splitting of surface-bound SiH₂Cl₂ into adsorbed SiH₂Cl and one chlorine adatom on the silicon-terminated (101̄2) face of TaSi₂ precovered with 17.7 tantalum atoms per square nanometer, 1.53 nm² cell
functional: harmonic transition-state theory on rev-vdW-DF2
remark: this method missed its lab check on clean surfaces' barriers; the layer has a lower arrangement that the search missed; the surface itself rearranges; further bonds break past the saddle
log10 of the reaction probability per gas-surface collision at 300 °C: 0.0

Ir(CH₂CHCH₂)₃* → Ir(CH₂CHCH₂)₂(CH₂CHCH)* + H* on Ir(111) already carrying 1.9 × 10¹⁴ CH₂CHCH₂/cm², 1.61 nm² cell
functional: harmonic transition-state theory on optB88-vdW//rev-vdW-DF2
remark: the same calculation in rev-vdW-DF2 missed its lab check on clean surfaces' barriers; any barrier to entering the layer is left out; may be too fast, as any rise to the separated fragments isn't counted
log10 of the reactive sticking probability at 300 °C, assuming no blocking by the layer: -0.9

SiH₂Cl₂* → SiHCl₂* + H* on Br-precovered, Si-terminated tetragonal WSi₂(112) (6.4 Br/nm²), 1.24 nm² cell
functional: harmonic transition-state theory on RPBE//rev-vdW-DF2
remark: the layer has a lower arrangement that the search missed; the barrier may be too high, as the path starts above the reactants' lowest state; the surface itself rearranges; the layer rearranges into a higher form than its reference, and a lower one may exist
log10 of the reactive sticking probability at 300 °C, assuming no blocking by the layer: -26.9

H-abstraction step Mo((CH₃)₃CN)2(N(CH₃)₂)2* → Mo(CH₃C(CH₂)(CH₃)N)((CH₃)₃CN)(N(CH₃)₂)2* + H* on Mo(110) with a CO precoverage of 4.6 per nm², 1.75 nm² cell
functional: harmonic transition-state theory on RPBE//rev-vdW-DF2
remark: any barrier to entering the layer is left out; may be too fast, as any rise to the separated fragments isn't counted
log10 of the reactive sticking probability at 300 °C, assuming no blocking by the layer: -17.5

splitting of surface-bound NH₃ into adsorbed NH₂ and one hydrogen adatom on the silicon-terminated (101̄2) face of NbSi₂ precovered with 5.9 nitrogen atoms per square nanometer, 1.53 nm² cell
functional: harmonic transition-state theory on optB88-vdW//rev-vdW-DF2
remark: the same calculation in rev-vdW-DF2 missed its lab check on clean surfaces' barriers; the layer has a lower arrangement that the search missed; the surface itself rearranges; counts from the reactant's rearranged layer; the top may be too high, as its layer is in a higher form than the reactant's; any barrier to entering the layer is left out
log10 of the reactive sticking probability at 300 °C, assuming no blocking by the layer: -3.6

dissociation step RhCl(CO)₂(ad) → RhCl(CO)(ad) + CO(ad) on Rh(211) precovered with 7.5 × 10¹⁴ CO/cm², 1.07 nm² cell
functional: harmonic transition-state theory on rev-vdW-DF2
remark: this method missed its lab check on clean surfaces' barriers; the saddle has no imaginary mode on a rigid slab; any barrier to entering the layer is left out; the saddle is mainly another motion than the bond's breaking; may be too fast, as any rise to the separated fragments isn't counted
log10 of the reactive sticking probability at 300 °C, assuming no blocking by the layer: 0.0

the reaction Co(iPr-amd)2* → Co(CH3CH(CH2)NC(CH3)NCH(CH3)CH3)(iPr-amd)* + H* on Co/Si-terminated CoSi(100) precovered with 14.1 Si per nm², 1.56 nm² cell, iPr-amd: N,N'-diisopropylacetamidinate
functional: harmonic transition-state theory on RPBE//rev-vdW-DF2
remark: the surface itself rearranges; DFT didn't follow the whole path; may be too fast, as any rise to the separated fragments isn't counted; may be bound too weakly, as this method favours another spin
log10 of the reaction probability per gas-surface collision at 300 °C: -31.8

bond scission in Co(CO)₃(NO)* to give Co(CO)₂(NO)* and CO* on Si-terminated CoSi₂(111) with a pre-existing H adlayer of 8.1 atoms per nm², 1.12 nm² cell
functional: harmonic transition-state theory on rev-vdW-DF2
remark: this method missed its lab check on clean surfaces' barriers; counts from the reactant's rearranged layer; the top may be too high, as its layer is in a higher form than the reactant's; any barrier to entering the layer is left out; may be too fast, as any rise to the separated fragments isn't counted
log10 of the reactive sticking probability at 300 °C, assuming no blocking by the layer: -6.9

the reaction HCOOH* → COOH* + H* on Ru(0001) precovered with 1.9 chd per nm², 1.59 nm² cell, chd: 1,3-cyclohexadiene
functional: harmonic transition-state theory on r²SCAN+rVV10//rev-vdW-DF2
remark: the same calculation in rev-vdW-DF2 missed its lab check on clean surfaces' barriers; any barrier to entering the layer is left out
log10 of the reactive sticking probability at 300 °C, assuming no blocking by the layer: 0.0

reaction Al(C₂H₅)₃* → Al(C₂H₅)₂* + C₂H₅* on Al/Rh-terminated RhAl(110) precovered with 9.9 F per nm², 1.01 nm² cell
functional: harmonic transition-state theory on rev-vdW-DF2
remark: this method missed its lab check on clean surfaces' barriers; the layer has a lower arrangement that the search missed; the surface itself rearranges; counts from the reactant's rearranged layer; the top may be too high, as its layer is in a higher form than the reactant's; the search may have missed a lower arrangement of the layer; may include a further rebuilding of the surface; any barrier to entering the layer is left out; may be too fast, as any rise to the separated fragments isn't counted
log10 of the reactive sticking probability at 300 °C, assuming no blocking by the layer: 0.0

reaction Ni(dmap)2* → Ni(CH3N(CH3)CH2C(CH3)O)(dmap)* + H* on Al/Ni-terminated NiAl(110) precovered with 4.9 Al(CH3) per nm², 1.64 nm² cell, dmap: 1-dimethylamino-2-propoxide
functional: harmonic transition-state theory on r²SCAN+rVV10//rev-vdW-DF2
remark: the same calculation in rev-vdW-DF2 missed its lab check on clean surfaces' barriers; the barrier may be too high, as the path starts above the reactants' lowest state; any barrier to entering the layer is left out
log10 of the reactive sticking probability at 300 °C, assuming no blocking by the layer: -3.0

reaction NiCp(NO)* → Ni(NO)* + (Cp)* on Ni-terminated δ-Ni2Si(100) (axes b < a < c) precovered with 4.8 I per nm², 1.05 nm² cell
functional: harmonic transition-state theory on RPBE//rev-vdW-DF2
remark: the saddle has no imaginary mode on a rigid slab; may be too fast, as any rise to the separated fragments isn't counted
log10 of the reactive sticking probability at 300 °C, assuming no blocking by the layer: -20.3

reaction Ti(CH3)2Cp2* → Ti(CH3)2(Cp)* + (Cp)* on Si-terminated C54-TiSi2(111) precovered with 13.2 H per nm², 1.82 nm² cell
functional: harmonic transition-state theory on RPBE//rev-vdW-DF2
remark: the layer has a lower arrangement that the search missed; the surface itself rearranges; counts from the reactant's rearranged layer; the top may be too high, as its layer is in a higher form than the reactant's; the search may have missed a lower arrangement of the layer; may include a further rebuilding of the surface; a lower path may have been missed; may be too fast, as any rise to the separated fragments isn't counted
log10 of the reactive sticking probability at 300 °C, assuming no blocking by the layer: -27.6

SiH₂I₂* ⟶ SiHI₂* + H* on a 5.1 nm⁻² F-precovered, Si-terminated PtSi(011) surface (b < a < c), 1.58 nm² cell
functional: harmonic transition-state theory on rev-vdW-DF2
remark: this method missed its lab check on clean surfaces' barriers; any barrier to entering the layer is left out
log10 of the reactive sticking probability at 300 °C, assuming no blocking by the layer: -4.8

surface reaction SiHCl₃* → SiCl₃* + H* over NiSi(111) (Ni/Si termination) at an iPr-dad coverage of 0.6 per nm², 1.54 nm² cell, iPr-dad: 1,4-diisopropyl-1,4-diazabutadiene
functional: harmonic transition-state theory on RPBE//rev-vdW-DF2
remark: may be too fast, as any rise to the separated fragments isn't counted
log10 of the reactive sticking probability at 300 °C, assuming no blocking by the layer: -9.7

the reaction Sc(Me-amd)Cp2* → Sc(cyclo[CCHCHCHCH])(Me-amd)(Cp)* + H* on Sc/Si-terminated ScSi(010) (axes c < a < b), Me-amd: N,N'-dimethylacetamidinate
functional: harmonic transition-state theory on r²SCAN+rVV10//rev-vdW-DF2
remark: the same calculation in rev-vdW-DF2 missed its lab check on barriers
log10 of the reaction probability per gas-surface collision at 300 °C: 0.0

Al(C₂H₅)₃* → Al(C₂H₅)₂* + C₂H₅* on C₂H₅-precovered (4.4 nm⁻²) Al/Co-terminated CoAl(110), 0.91 nm² cell
functional: harmonic transition-state theory on rev-vdW-DF2
remark: this method missed its lab check on clean surfaces' barriers; the layer rearranges into a higher form than its reference, and a lower one may exist; getting through the layer probably has a higher barrier; may be too fast, as any rise to the separated fragments isn't counted
log10 of the reactive sticking probability at 300 °C, assuming no blocking by the layer: -7.0

splitting of surface-bound SiH₂I₂ into adsorbed SiH₂I and one iodine adatom on the silicon-terminated (110) face of Mo₃Si precovered with 7.4 bromine atoms per square nanometer, 1.35 nm² cell
functional: harmonic transition-state theory on rev-vdW-DF2
remark: this method missed its lab check on clean surfaces' barriers; the layer rearranges into a higher form than its reference, and a lower one may exist; any barrier to entering the layer is left out
log10 of the reactive sticking probability at 300 °C, assuming no blocking by the layer: -15.7

reaction HF* → F* + H* on Si-terminated IrSi(011) (axes b < a < c) precovered with 10.2 F per nm², 1.57 nm² cell
functional: harmonic transition-state theory on RPBE//rev-vdW-DF2
remark: the layer has a lower arrangement that the search missed; the surface itself rearranges; counts from the reactant's rearranged layer; the search may have missed a lower arrangement of the layer; may include a further rebuilding of the surface
log10 of the reactive sticking probability at 300 °C, assuming no blocking by the layer: -11.2

reaction Cu(P(CH3)3)(acac)* → Cu(CH3C(O)CHC(CH2)O)(P(CH3)3)* + H* on Al-terminated θ-CuAl2(001) precovered with 5.5 C2H5 per nm², 1.83 nm² cell, acac: acetylacetonate
functional: harmonic transition-state theory on rev-vdW-DF2
remark: this method missed its lab check on clean surfaces' barriers; the surface itself rearranges; the layer rearranges into a higher form than its reference, and a lower one may exist; may be too fast, as any rise to the separated fragments isn't counted
log10 of the reactive sticking probability at 300 °C, assuming no blocking by the layer: -15.3